Simulation summary

Compound  Space group  System  Method  Remark  Result  observed
rock-salt silver monofluoride  -  -  r²SCAN+rVV10  -  net spin moment 0.00 Bohr magnetons per atom  -
MgCdGe₂N₄(010) surface  Pc, No. 7  against: water  r²SCAN+rVV10  -  semilocal IP 5.81 eV; depth of the conduction band minimum below the vacuum level in semilocal DFT 3.67 eV  -
SrCuZnGaS₄  Cc, No. 9  P replacing S (PS)  the study of a defect (r²SCAN, against HSE06's band edges)  -  ΔE_f of the defect at midgap under optimal growth conditions for its formation 1.16 eV  -
LaNi₂Ru₃(303̄1) surface  P6/mmm, No. 191  -  DFT (r2SCAN)  -  surface energy σ 1.99 J/m^2  -
carborundum  Pbca, No. 61  -  DFT (r2SCAN)  -  compression modulus 218 GPa  SiC (phase not stated): bulk modulus = 211 GPa
Ti₂RuBe(114) surface  P4/mmm, No. 123  -  DFT (r2SCAN)  -  surface energy σ 2.70 J/m^2  -
Sc5Te4Se4  P2/m  -  r²SCAN+rVV10  -  atomic volume 27.4 Å³ per atom  -
MgAs  Pbca  -  DFT (r2SCAN)  -  G-modulus 27 GPa; Young's modulus 70 GPa  -
NaLa₂Th₃  P3̄m1, No. 164  -  DFT (r2SCAN)  -  atomic volume 34.5 Å³ per atom  -
Ca₃GeSe₂S₂  P3₁, No. 144  -  r²SCAN+rVV10  -  compression modulus 50 GPa  -
Ga₃BO₆  Pnma, No. 62  -  r²SCANh  -  atomic volume 9.1 Å³ per atom  -
Co₂TaTe₂  Pnma, No. 62  -  r²SCAN+rVV10  -  crystallographic density D_x 9.41 g/cm³; energy of cohesion 4.92 eV atom⁻¹; DOS(E_F) 0.424 per eV per atom  -
Ba₆VMo₅O₂₄  P1̄, No. 2  -  r²SCAN+U  -  crystallographic density D_x 4.80 g/cm³; decomposition energy (negative if stable) 38 meV/atom  -
SrHfAsN(001) surface  P4/nmm, No. 129  -  DFT (r2SCAN)  -  IP 2.89 eV  -
Sr6CaZr(BO3)6  R-3  (3-2-12) surface  r²SCAN+rVV10  about 1.9 eV less on a face of like energy  depth of the conduction band minimum below the vacuum level in semilocal DFT 1.42 eV; semilocal IP 6.30 eV  -
Sr2BiFeSb2O12  P312  -  DFT (r2SCAN)  -  formation energy -1.83 eV atom⁻¹  -